* Zr<sub>2</sub>Mo<sub>3</sub>Ir (R-3m), [11-20]–[1-100] shear strain: +4.5%: PBEsol (remark: without LO-TO splitting) top optical phonon 309 cm-1